Calculated properties

We ran r²SCAN on HfAgGa2 (space group P4/mmm) (-1.5% biaxial strain in the (001) plane) and found that its electronic density of states near the Fermi level (within about 0.2 eV) is 0.298 states/eV per atom, its Fermi-surface average of v_F is 7.564 10⁵ m/s and its mean in-plane stress σ_∥ (positive = tensile) is -3.256 GPa.

We ran PET-OMat-S (machine-learned potential) on NbTi₂N₃ (space group No. 164) and found that its enthalpy of formation is -1.5 eV per atom.

We ran revPBE on Ga₆P₄AsSb (space group No. 8) (remark: doubtful: it includes the strain energy of another functional's geometry) and found that its enthalpy of formation is -0.3 eV per atom.

When 4H-SiC (+3.6% biaxial strain in the (0001) plane) is calculated with r²SCAN, the E_strain is 46.66 meV per atom and the mean in-plane stress σ_∥ (positive = tensile) is 19.17 GPa.

When Cd₂SeTe (space group No. 156) (+3% biaxial strain in the (0001) plane) is calculated with bond-order (force field) (remark: without LO-TO splitting), the ω_max(Γ) is 206 cm^-1.

When a sheet of C (+1.2% uniaxial strain in its plane, at right angles to a shortest lattice vector) is calculated with PET-OMAD-S (machine-learned potential) (remark: without LO-TO splitting), the ω_max(Γ) is 1555 cm^-1.

We ran GGA-PBEsol on TiZrO₄ (space group No. 31) (+0.8% biaxial strain in the (010) plane) and found that its V/N is 19 Å^3/atom.

We ran GGA-PBEsol on Al₂CuPd₄Li (space group No. 166) and found that its enthalpy of formation is -0.7 eV per atom.

We ran PET-OMAD-S (machine-learned potential) on Al₃Ga₂BP₆ (space group No. 156) and found that its elastic tensor component C44 is 38.46 GPa, its Poisson's ratio (Voigt–Reuss–Hill average) is 0.282, its Vickers hardness (empirical model) is 6.694 GPa, its polycrystalline P-wave velocity is 6.900 km/s, its transverse wave speed c_T in a polycrystalline solid is 3.804 km/s and its θ_D from elastic constants is 474.4 K.

When TiZrHf₂O₈ (space group No. 38) is calculated with GGA-PBEsol (remark: doubtful), the average electron effective mass is 1.34 m₀.

When KLaSn2O6 (space group Amm2) (on the lattice of KLaTi2O6) is calculated with GGA-PBEsol, the static relative permittivity is 21.

When AgW (space group No. 51) is calculated with DFT-LDA, the electronic density of states near the Fermi level (within about 0.2 eV) is 0.687 states/eV per atom and the Fermi-surface average of v_F is 4.481 10⁵ m/s.

When alpha-quartz SiO₂ (space group No. 152) (-1.5% biaxial strain in the (0001) plane, other dimensions held) is calculated with Vashishta (force field), the E_strain is 1.614 meV per atom and the mean in-plane stress σ_∥ (positive = tensile) is -1.419 GPa.

We ran PW91 on SnHfPb₂O₆ (space group No. 160) and found that its theoretical bandgap energy is 2.8 eV.

When MoGeSi (space group I4mm) is calculated with r²SCAN, the DOS at E_F is 0.075 states/eV per atom.

We ran WC on AuMnSb (space group No. 129) and found that its magnetic moment per atom is 0.0 μB/atom.

We ran r²SCAN on MoWN₂ (space group No. 25) (+1.5% uniaxial strain along [100]) and found that its largest W–ligand distance in the first coordination shell is 2.199 Å and its mean transverse strain ε_trans is -0.357 %.

When Ta2Si (space group I4/mcm) is calculated with GGA-PBEsol, the DOS at E_F is 0.512 states/eV per atom.

When Cd2AsCl (space group P3m1) is calculated with PBE+D3(BJ), the mass per unit volume is 4.772 g/cc, the average nearest-neighbor distance is 2.624 Å, the lattice parameter a is 4.466 Å, the unit-cell edge length c is 6.753 Å and the average Cl-site bond length (4 nearest neighbors) is 2.829 Å.

We ran RPBE on W4S3Se5 (space group P3m1) (P3m1 order with 30% unlike pairs) (remark: doubtful: it includes the strain energy of another functional's geometry) and found that its enthalpy of formation is -0.5 eV per atom.

When MoWO6 (space group P4mm) (+2.25% biaxial strain in the (001) plane, other dimensions held) is calculated with r²SCAN, the theoretical E_g (direct) is 0.422 eV.

We ran DFT-LDA on Cu (space group Fm-3m) (remark: doubtful) and found that its polycrystalline P-wave velocity is 5.428 km/s, its transverse wave speed c_T in a polycrystalline solid is 2.596 km/s and its θ_D from elastic constants is 392.2 K. Experiment gives Cu (Fm-3m) a longitudinal speed of sound of 4760 m/s (298 K, annealed), a transverse speed of sound of 2245 m/s, or 2.245 km/s (polycrystal, unstressed, polarised perpendicular to later stress axis, EMAR) and a Debye temperature of 343 K (low-temperature value).

When rocksalt NbC is calculated with PET-MAD-S 1.6 (machine-learned potential) (remark: without LO-TO splitting), the ω_max(Γ) is 409 cm^-1. Experiment gives it a zone-centre TO phonon of 17 THz, or 567 cm⁻¹ (zone-centre optical mode, TO and LO not distinguished).

When ReWSe₄ (space group No. 187) is calculated with optB88-vdW, the min. optical phonon freq. at Γ (imag. as negative) is 25.14 cm^-1.